Calculations on a neutral gallium-on-silicon antisite in Co1 Ga1 Ru1 Si1 (#216) (supercell size: 32 atoms, reference: pure elements) with MACE-MPA-0 (machine-learned potential) yield an E_f of 0.3 eV.
With HISS, we obtain for a (010) film of La2OS2 (about 8 Å thick (on the ordered crystal's own axes), with Se for the outermost S) an ionization potential of 5.5 eV.
Calculations on carbon replacing nitrogen (next to 2 Al, 1 In, 1 Sc and 2 Y) in Al1 In1 N4 Sc1 Y1 (#8) (1 in every 16 substituted) with r²SCAN yield an a-axis length of 10.72 Å, a unit-cell parameter b of 3.236 Å, a c of 5.585 Å, a ⟨d⟩ from the doped site to its 6 NNs of 2.342 Å and a relative change in volume per atom of 1.421 %.
Calculations on antimony replacing sulfur (site 3 of 3) in Hf1 S3 Se5 Sn3 (#156) (1 in every 9 substituted) with rVV10 yield a substitutional energy of 1.5 eV.
Calculations on C1 Te1 Y3 (100) (#63) (slab thickness = 7.6 Å) with r2SCAN+SOC yield a computed bandgap of 0.0 eV.
Calculations on Zr3GaO (Cmcm) with SevenNet-l3i5 (machine-learned potential) (remark: doubtful: it relaxed to a cell whose proportions differ from the given one's by over 8%) yield an E_f of -1.3 eV/atom.
With HISS, we obtain for Nb1 Ni1 Ta1 (#69) a density of electronic states g(E) within roughly 0.4 eV on either side of the Fermi level of 0.689 states/eV per atom.
Calculations on Cu1 Hf1 Sc1 (100) (#129) (slab thickness = 4.7 Å) with GGA-PBEsol yield a workfunction of 3.6 eV.
With rVV10, we obtain for Al2 Mg2 Se5 (#164) a computed bandgap of 1.2 eV.
Calculations on Ti2CuAl3 (P63/mmc) with GGA-PBEsol yield a c13 of 63.92 GPa, a c33 of 258.8 GPa, a c44 of 87.80 GPa, a maximum site-projected spin moment of 0.259 μ_B, a ν (Hill average) of 0.200 and an aggregate compressional wave velocity VP of 7.495 km s⁻¹.
With HSE, we obtain for the (001) surface plane of cesium plutonyl chloride (Cs2PuO2Cl4) (#12) (slab thickness = 17.7 Å) an ionization potential of 7.7 eV.
With WC, we obtain for MgMnTeSe (Pmm2) a maximum site-projected spin moment of 4.213 μ_B.
With revPBE0, we obtain for neutral interstitial nitrogen in Al1 Ga3 N3 P1 (#6) (32-atom supercell) a computed gap between the highest occupied and lowest unoccupied levels of 1.150 eV, a net spin magnetic moment per cell of 1 μ_B and a maximum site-projected spin moment of 0.175 μ_B.
Calculations on Bi1 Sb1 Se1 Te2 (#160) with PET-OMat-S+D3(BJ) (machine-learned potential) yield an E_f of -0.2 eV/atom.
Calculations on kapellasite (H6Cu3ZnO6Cl2) with GW (G₀W₀@r2SCAN) yield a computed widest band gap in the vicinity of the Fermi level of 3.705 eV and a computed gap between the highest occupied and lowest unoccupied levels of 3.705 eV.
With DFT-LDA, we obtain for indium replacing magnesium in Au1 Mg1 Y4 Zn2 (#166) (1 in every 4 substituted) a density of electronic states g(E) within roughly 0.4 eV on either side of the Fermi level of 0.873 states/eV per atom.
With GGA-PBEsol, we obtain for F3 Sn1 (001) (#225) (slab thickness = 4.3 Å) a computed bandgap of 3.4 eV.
With N12, we obtain for the (100) surface of Mg3Ag2Ga9 (C2/m) (12.0 Å film) (remark: doubtful: it includes the strain energy of another functional's geometry) a surface energy σ of 0.9 J/m².
With GGA-PBEsol, we obtain for tin replacing aluminum in Al1 Mg3 Zn8 (#160) (1 in every 4 substituted) (remark: doubtful) a density of electronic states g(E) within roughly 0.4 eV on either side of the Fermi level of 0.276 states/eV per atom.
With r²SCAN, we obtain for niobium replacing zirconium (4-fold site) in Al1 Ni4 Zr5 (#83) (1 in every 15 substituted) a density of electronic states g(E) within roughly 0.4 eV on either side of the Fermi level of 0.731 states/eV per atom.
With r2SCAN+D3(BJ), we obtain for Li1 Na1 O2 Zn1 (100) (#12) (slab thickness = 15.8 Å) a surface energy σ of 0.8 J/m².
With r²SCAN, we obtain for a neutral Ba vacancy in BaAg2InSe4 (I-42m) (32-atom cell) a mean outward displacement of first-shell atoms from the defect site of 0.011 Å and a largest displacement of a host atom of 0.119 Å.
Calculations on Nb2 O8 Ti1 V1 (#65) with SevenNet-l3i5 (machine-learned potential) yield a mean atomic volume of 12 Å³/atom.
With PBEsol+D3(BJ), we obtain for a neutral calcium-on-magnesium antisite in Ca4 H14 Mg3 (#189) (supercell size: 63 atoms, reference: pure elements) (remark: doubtful: it includes the strain energy of another functional's geometry) an E_f of -0.6 eV.